compound	system	theory	remark	binding energy to a neighbouring Ru vacancy (positive if they attract) [eV]
W-for-Ru substitution in amorphous Ru50Ta50	arithmetic mean over sites	RPBE on r2SCAN geometries	not checked against measurements; a learned potential made the glass; only 1 site gave a value; sites were chosen for an easy hop of the host's atom	-0.14
Ge-for-Ru substitution in amorphous Ru37Ta37N26	arithmetic mean over sites	RPBE on r2SCAN geometries	not checked against measurements; a learned potential made the glass; some hops differ from the host atom's; only 1 site gave a value; sites were chosen for an easy hop of the host's atom	-0.12
Ga on Ru's site in amorphous Ru37Ta37N26	mean over sites	RPBE on r2SCAN geometries	not checked against measurements; a learned potential made the glass; some hops differ from the host atom's; only 1 site gave a value; sites were chosen for an easy hop of the host's atom	-0.44
B-for-Ru substitution in amorphous Ru72B28	arithmetic mean over sites	RPBE on r2SCAN geometries	not checked against measurements; a learned potential made the glass; some hops differ from the host atom's; only 2 sites gave a value; sites were chosen for an easy hop of the host's atom	0.04